Simulation summary

The band of the bend of OH bonded to Si (the higher in wavenumber of 2 such; one mode per cell) at the reacting site before the step O-H* + O-Ru(EtCp)* → (O)2Ru* + EtCpH (earlier: Ru(EtCp)(dmpd) binds at O-H and loses dmpd as Hdmpd; dmpd = 2,4-dimethylpentadienyl) on amorphous SiO₂ surface carrying 4.1 × 10¹⁴ OH/cm² (1.5 nm² per periodic cell) was studied in PBEsol (remark: such values missed their lab check in r2SCAN+rVV10; one small patch, and a learned potential made the glass), where its harmonic wavenumber equals 1164 cm-1.

Within ωB97M-V/C-PCM//B3LYP-D4, the aqueous cleavage of the Si-Ge bond of Si(GeH3)2(OH)-GeH3 (a cluster model of SiGe) by water (helped by NH3) (3 further explicit waters, etchant at 1 mol/L, direct path with no adduct) (remark: this method missed its lab check; the change with temperature is unreliable; ωB97M-V's barriers for Ge and SiGe are far above those from measured etch rates) is found to have a log10 of the Eyring rate per bond in s⁻¹ (80 °C, 1 mol/L of etchant) of 3.3.

Within HSE06 on r²SCAN geometries, a Ga atom (bonded to 5 O; to 6 O without the defect; 3.57 Å from the defect) at interstitial H (charge -1; as H on metal; nearest metals In at 1.8 Å, In at 2.2 Å, In at 2.8 Å, Ga at 3.6 Å and In at 3.6 Å) in a-InGaZnO (In:Ga:Zn = 3:1:1) (remark: such values missed their lab check; a learned potential made the glass; the structure isn't a minimum in HSE06; usually not the lowest form at this charge; includes a lasting rearrangement of the glass) is found to have a quadrupole coupling C_Q of ⁷¹Ga of -20.4 MHz.

Within LDA, a (111) SrTiO₃/BaTiO₃ perovskite SL (alternating 1 and 3 cation layers, zero stress, space group R3m, pseudocubic axes with a ≤ b ≤ c) (remark: the same calculation in r2SCAN+rVV10 missed its lab check; the cell is polar, so this may be a frozen ferroelectric's response; omits the quantum motion that keeps real SrTiO3 non-polar) is found to have a soft-mode share of the ionic permittivity along a of 0.28, a soft-mode share of the ionic permittivity along b of 0.28 and a soft-mode share of the ionic permittivity along c of 0.28.

gaseous Ru(CO)2(PMe3) (name: dicarbonyl(trimethylphosphine)ruthenium) was studied in binary-encounter-Bethe (BEB) theory on G0W0 levels//ωB97X-D3(BJ) (remark: not checked against measurements), where its total electron-impact ionization cross section at 8 eV equals 0.634 Å², its total electron-impact ionization cross section at 10 eV equals 1.99 Å², its total electron-impact ionization cross section at 12 eV equals 3.53 Å², its total electron-impact ionization cross section at 15 eV equals 6.09 Å², its total electron-impact ionization cross section at 20 eV equals 11.9 Å² and its total electron-impact ionization cross section at 30 eV equals 20.1 Å².

Within RPBE on rescaled rev-vdW-DF2 geometries, outward diffusion of O at the Al/Co-terminated CoAl(110) surface (the most weakly bound atom of an adsorbed layer of 10.3 O atoms/nm² (7 per cell), with the others left on the surface, from its most stable site 2.15 to 4.3 Å deep to that up to 2.15 Å deep) (remark: not checked against measurements; magnetic, but relaxed without spin; not the effective barrier, as the route passes a lower minimum that would trap the atom) is found to have an energy of the saddle point relative to the starting site (without zero-point energy) of 0.13 eV.

Within r2SCAN, an O atom (bonded to 2 In and 2 Zn; 2.81 Å from the defect) at an O vacancy with one H 2.4 Å away (charge -1; as H on metal; the missing O was bonded to 1 In, 1 Ga and 2 Zn; the metals nearest to the vacant site are Zn at 1.5 Å, Zn at 1.6 Å, In at 2.0 Å, Ga at 3.0 Å and Ga at 3.6 Å) in a-InGaZnO (In:Ga:Zn = 1:1:2) (remark: such values missed their lab check; a learned potential made the glass; it may ionize in a larger cell; metals trap two of the electrons, and in HSE06 such forms are almost never as stable as charge +1; includes a lasting rearrangement of the glass) is found to have a quadrupole coupling C_Q of ¹⁷O of 2.45 MHz and a field-gradient asymmetry η of 0.42.

Within CCSD(T)//ωB97X-D3(BJ), the gas-phase addition of N₂H₄ to OsO₄ to form OsO₃(NH₂NH)(OH) (remark: not checked against measurements; a species has a lower, rearranged form) is found to have a reaction enthalpy at 298 K of 54.4 kJ/mol.

2H-MoSe₂ (P63/mmc) with a substitutional Fe_Mo density of 6.7×10²⁰ cm⁻³ (4.17% of the Mo sublattice) (bulk layered crystal, periodic neutral dopants, undoped r2SCAN+rVV10 lattice, site symmetry mm2, no SOC) was studied in TASK on r²SCAN+rVV10 geometries (remark: not checked against measurements; another form is close in energy, and other methods may prefer it), where its computed mean energy of the lowest majority-spin impurity band in the gap (above the valence band edge) equals 0.09 eV, its computed bottom of the lowest majority-spin impurity band in the gap (above the valence band edge) equals 0.07 eV, its computed top of the lowest majority-spin impurity band in the gap (above the valence band edge) equals 0.12 eV, its filling of the lowest majority-spin impurity band in the gap equals 100 %, its share on Fe of the lowest majority-spin impurity band in the gap equals 7 % and its share on Fe's neighbors of the lowest majority-spin impurity band in the gap equals 12 %.

Within ωB97X-D3(BJ), the protolytic elimination of HCl from SiH₂Cl₂ + PH₃ to form PH₂SiH₂Cl in the gas phase is found to have a Si-Cl distance (reacting bond in the first reactant) of 2.04 Å, a Si-Cl Mayer bond order (reacting bond in the first reactant) of 1.18, a Hirshfeld charge on the Si in the first reactant of 0.35 e, a H-P distance (reacting bond in the second reactant) of 1.42 Å and a H-P Mayer bond order (reacting bond in the second reactant) of 0.98.

Within HISS, C at the Si position next to Ge at the Si position (CSi–GeSi) in β-Si₃N₄ (μ_tot(q = +1) = 1 μB, μ_tot(q = 0) = 0 μB, q = 0 in a metastable atomic configuration) (remark: such values missed their lab check) is found to have a vertical emission energy if radiative (electron capture at charge +1) of 3.85 eV and a vertical photoionization energy (hole release from charge +1) of 2.77 eV.

An O atom (bonded to 3 Ga; 3.07 Å from the defect) at an O vacancy (charge +2; the missing O was bonded to 2 Ga and 1 Zn; nearest metals Zn at 2.2 Å, Ga at 2.7 Å, Ga at 3.3 Å, Ga at 3.5 Å and Zn at 3.5 Å) in non-crystalline Ga-Zn oxide of metal composition Ga:Zn = 2:1 was studied in r2SCAN (remark: not checked against measurements; a learned potential made the glass; without the cell's charged background, about 0.2 eV higher per unit of positive charge; with the core hole its sign may differ), where its initial-state O 1s binding-energy shift (relative to its element's mean in the defect-free film) equals 0.30 eV and its initial-state O 1s binding-energy shift (relative to the same atom without the defect) equals -0.27 eV.

The removal of one surface atom as H2O(g) on previously adsorbate-free (110) face of rutile-structure GeO₂ loaded with 1.9 HCl per square nanometer (1.07 nm² slab cell) was studied in r²SCAN+rVV10 (remark: not checked against measurements; an upper bound; sensitive to the slab's thickness), where its removal energy (at the easiest site found, with any ligands taken from the surface) equals 4.41 eV.

Within HSE06 on r²SCAN+rVV10 geometries, a freestanding (100)-oriented antipolar Pbca HfO₂ thin film with a thickness of 6 cation layers (hkl in the 10.0 × 5.2 × 5.0 Å cell setting, 2 NH₃/26 Å² adsorbed on each face) (remark: this method missed its lab check; sensitive to the arrangement of H; the k-mesh can miss a band edge) is found to have an ionisation energy (from the bulk band edge, mean of both faces) of 5.30 eV.

Within HSE06 on r²SCAN geometries, the O atom (of those within 4 Å) whose 1s level changes most at interstitial H (charge -1) in amorphous InGaZnO₄ quenched at 3 K/ps (remark: such values missed their lab check; a learned potential made the glass; most sites include a lasting rearrangement of the glass; most sites probably have a lower form) is found to have a size of the quadrupole coupling C_Q of ¹⁷O (mean over 31 sites) of 4.01 MHz, a size of the quadrupole coupling C_Q of ¹⁷O (lowest of 31 sites) of 2.10 MHz, a size of the quadrupole coupling C_Q of ¹⁷O (highest of 31 sites) of 6.24 MHz and a scatter (1σ) of the size of the quadrupole coupling C_Q of ¹⁷O (over 31 sites) of 1.16 MHz.

TiAl in P4/mmm (L10 structure, in compression along [110], other stresses relaxed) was studied in r2SCAN, where its transverse strain (along [001], at 12% compressive strain) equals 5.4 %.

The reaction Ba(CO)* + CO(g) → Ba(CO)2* at a top Ba atom (originally bonded to 7 F) on BaF2(111) (1.48 nm² cell) was studied in r²SCAN+rVV10 (remark: not checked against measurements; a state may be metastable), where its reaction energy of the ligand's uptake equals -0.18 eV.

a slab model of the orthorhombic Pca21 Hf₀.₅Zr₀.₅O₂ (100) surface (free-standing, 6 cation layers) (polar axis along c, Hf and Zr occupying alternate planes, 1×2 surface supercell, bare, 2 Ga dopant(s) on Hf sites + 1 O vacancy per 51 Å², dopants in the central layers of the film) was studied in PBEsol on r²SCAN+rVV10 geometries (remark: not checked against measurements; the doped film is only metastable; its sign can depend on which middle layer the dopants took), where its change on doping in the vacuum-level step (face with the higher vacuum level before doping minus face with the lower vacuum level before doping) equals 0.62 eV.

Within HSE06, interstitial O near the interface of SiO₂ with the ±c faces of 4H-SiC (2.0 Å into the amorphous SiO2 from interface 2, the C face, (000-1), of 4H-SiC against SiO2, bonded to 1 O + 1 Si at charge 0, bonded to 2 Si at charge -2) (remark: one site in one model; shallow levels aren't counted; its rebonding leaves an atom further out short of a bond; its depth differs with its charge) is found to have a stable charge with the Fermi level at the VBM of 4H-SiC of 0.00 e and a stable charge with the Fermi level at the CBM of 4H-SiC of -2 e.

SiI₂(CH₃)₂* → SiI₂CH₃* + CH₃* on Cu(111) was studied in optB88-vdW//rev-vdW-DF2 (remark: the same calculation in rev-vdW-DF2 missed its lab check; the path may rise further; only an estimate, as no saddle converged; further bonds break past the saddle; the top lies below the separated reactants or products), where its activation barrier from the adsorbed reactant equals 0.42 eV and its energy of the transition state relative to the gas-phase reactant equals -0.43 eV.

interstitial-type In defect near the boundary of non-crystalline HfO₂ on non-crystalline In₃GaZn₂O₈ (5.3 Å into the amorphous HfO2 from interface 1, bonded to 6 O at charge +3, bonded to 1 Hf + 4 O at charge +1) was studied in r2SCAN (remark: one site in one model; one charge is only metastable; includes a wider rearrangement of the stack; the defect moves or rebonds away from this site; not converged with the cell's size; the same calculation in HSE06 missed its lab check), where its transition level above valence band of amorphous In3GaZn2O8 (+2/+1) equals 1.25 eV.

Within PBEsol on HSE06 geometries, Si on In's site next to interstitial H in zinc-blende InP in F-43m (charge +1, spin 1/2, about C3v symmetry, nucleus: P with 1 H at 1.58 Å and 3 In at 2.55 Å, with the most spin) (remark: this charge is never the stable one; the isotropic part lacks core polarization; in a test radical the isotropic part was over 25% off the all-electron value) is found to have an isotropic ³¹P hyperfine coupling a of 300 MHz and an axial ³¹P hyperfine coupling b (A∥ = a + 2b) of 107 MHz.

Within HSE06, Li at the Ga position next to a N monovacancy (LiGa–VN) in wurtzite GaN in #186 (charge 0, spin 1/2, about Cs symmetry, nucleus: Ga with 4 N at 1.93 to 1.99 Å, 5.27 Å from the atom with the most spin, mean of 2 alike) (remark: this charge is never the stable one; rough, as it's sensitive to the k-mesh; the isotropic part lacks core polarization) is found to have a principal ⁶⁹Ga hyperfine value (smallest in size) of 23.0 MHz, a principal ⁶⁹Ga hyperfine value (middle in size) of 23.2 MHz and a principal ⁶⁹Ga hyperfine value (largest in size) of 28.5 MHz.

Within r2SCAN, a freestanding (001) thin film (t = 1.17 nm) of TaAs in #109 (non-symmetric slab, 8 layers of atoms, tantalum-terminated upper face decorated with ordered hydrogen adatoms (8.4 nm⁻²), at 300 K, current parallel to the more resistive <100> axis in the film plane) (remark: not checked against measurements; for the clean film: a lower magnetic state may have been missed; for the clean film: magnetic here, unlike the bulk, perhaps spuriously) is found to have a ratio to the clean film's ballistic conductance (along the same crystal direction) of 1.21.

A Ga atom (bonded to 5 O; 3.55 Å from the defect) at interstitial H (charge -1; as H on metal; nearest metals Ga at 1.7 Å, In at 1.9 Å, Ga at 3.1 Å, Ga at 3.2 Å and In at 3.2 Å) in non-crystalline In-Ga oxide of metal composition In:Ga = 1:2 was studied in r2SCAN (remark: not checked against measurements; a learned potential made the glass; usually not the lowest form at this charge; includes a lasting rearrangement of the glass; without the cell's charged background, about 0.2 eV higher per unit of positive charge; with the core hole its sign may differ), where its initial-state Ga 1s binding-energy shift (relative to its element's mean in the defect-free film) equals -0.25 eV and its initial-state Ga 1s binding-energy shift (relative to the same atom without the defect) equals 0.03 eV.

Within harmonic transition-state theory on rev-vdW-DF2, the elementary step N₂H₄* → NH₂NH* + H* on C₆H₆-covered Mo(321) with 1.2 preadsorbed C₆H₆ per nm² (slab cell with a surface area of 1.67 nm²) (remark: this method missed its lab check on clean surfaces' barriers) is found to have a log10 of the forward rate constant in s⁻¹ (200 °C) of 9.2, a log10 of the forward rate constant in s⁻¹ (300 °C) of 9.8, a log10 of the forward rate constant in s⁻¹ (400 °C) of 10.3 and a log10 of the backward rate constant in s⁻¹ (300 °C, per site at unit coverages) of -1.5.

Within rev-vdW-DF2, subsurface interstitial Si under the Al-terminated Al3Ti(110) surface (1.4 Si atoms/nm², most stable site up to 2.15 Å deep) (remark: metastable, as a structure with a displaced host atom lies over 1 eV lower) is found to have a height of Si above the clean surface's top atoms of -1.22 Å, a distance from Si to the nearest Al of 2.30 Å, a distance from Si to the nearest Ti of 2.77 Å and a Bader charge of Si of -2.70 e.

Within LAK on r²SCAN geometries, an O atom (bonded to 3 Ga; 2.78 Å from the defect) at interstitial H (charge +1; as a hydroxyl; nearest metals Ga at 2.3 Å, Ga at 2.4 Å, Ga at 2.7 Å, Ga at 3.0 Å and Ga at 3.0 Å) in a-InGaZnO (In:Ga:Zn = 1:4:1) (remark: such values missed their lab check; a learned potential made the glass) is found to have a quadrupole coupling C_Q of ¹⁷O of 4.07 MHz.

Hf solute at the Σ7(213̄0)[0001] STGB in hcp Ru (most stable site, solute coverage of 1 atom per 0.61 nm²) was studied in r2SCAN, where its shortest Hf-Ru distance from the solute equals 2.72 Å, its Bader charge of the Hf solute equals 1.72 e, its Hirshfeld magnetic moment of the Hf solute equals 0.00 μB and its Voronoi volume of the Hf solute equals 17.5 Å³.

one Ga atom on a substrate-free InSe single layer with an isolated Se vacancy in the uppermost Se plane was studied in HSE06+rVV10 on r²SCAN+rVV10 geometries (remark: the same calculation in r2SCAN+rVV10 missed its lab check; a lower state that displaces an atom of the sheet isn't counted), where its binding energy (at its deepest site, against the free atom, positive if bound) equals 2.27 eV and its energy relative to an adatom on the pristine sheet (at its deepest site) equals -1.20 eV.

Within r²SCAN+rVV10, the etch reaction CoF2(s) + 2 CH4(g) → Co(CH3)2(g) + 2 HF(g) of bulk CoF2 in P42/mnm is found to have an overall reaction energy per atom removed of 6.20 eV.

Within ωB97M-V/C-PCM//B3LYP-D4, the breaking of the Si-O bond in a cluster model of SiGe, SiH₂(GeH₃)-OH, on reaction with HF in the aqueous phase (3 additional explicit water molecules, 1 M etchant, associative mechanism) (remark: this method missed its lab check; in ωB97M-V/SMD it lies below a neighboring minimum, so is no barrier from that side) is found to have a Gibbs energy of the first transition state relative to the separated reactants (Si-F forms and 2 H transfers, 25 °C) of 61.3 kJ/mol and a Gibbs energy of the second transition state relative to the separated reactants (2 H transfers, 25 °C) of 58.4 kJ/mol.